First-principles data

When orthorhombic K$_{2}$CuNbS$_{4}$ [Fddd] is calculated with r²SCAN+rVV10, the mass per unit volume is 2.94 g/cc, the energy above the convex hull of competing phases is -5 meV/atom and the atomisation energy per atom is 4.36 eV per atom.
When rhombohedral CaHfO$_{3}$ [R3c] is calculated with r2SCAN meta-GGA, the mass per unit volume is 6.81 g/cc, the energy above the convex hull of competing phases is 16 meV/atom and the atomisation energy per atom is 7.03 eV per atom.
As measured, LuVO4 (I41/amd) has a density of 6.266 g/cm³ (zircon-type, single crystal, 296 K, X-ray density, single-crystal X-ray diffraction). When zircon-type LuVO4 [I41/amd] is calculated with r2SCAN meta-GGA, the mass per unit volume is 6.30 g/cc, the energy above the convex hull of competing phases is -196 meV/atom and the atomisation energy per atom is 6.64 eV per atom.
We ran r²SCAN+rVV10 on Cd2ZnTe3 [Cc] and found that its mass per unit volume is 5.77 g/cc, its energy above the convex hull of competing phases is 4 meV/atom and its atomisation energy per atom is 2.49 eV per atom.
We ran r²SCAN+rVV10 on monoclinic SrSn$_{3}$Se$_{4}$ [Pm] and found that its mass per unit volume is 5.69 g/cc, its energy above the convex hull of competing phases is 31 meV/atom and its atomisation energy per atom is 3.82 eV per atom.
We ran r²SCAN+rVV10 on Sr2GaGeN [P21/m] and found that its mass per unit volume is 4.78 g/cc, its energy above the convex hull of competing phases is -53 meV/atom and its atomisation energy per atom is 4.00 eV per atom.
When rhombohedral Ti$_{3}$C$_{2}$ [R$\bar{3}$m] is calculated with r2SCAN meta-GGA, the mass per unit volume is 4.61 g/cc, the energy above the convex hull of competing phases is 55 meV/atom, the atomisation energy per atom is 6.70 eV per atom and the density of states at the Fermi level is 0.46 per eV per atom.
When beta-Li$_{3}$VO$_{4}$ is calculated with r2SCAN meta-GGA, the mass per unit volume is 2.69 g/cc, the energy above the convex hull of competing phases is -154 meV/atom and the atomisation energy per atom is 5.15 eV per atom.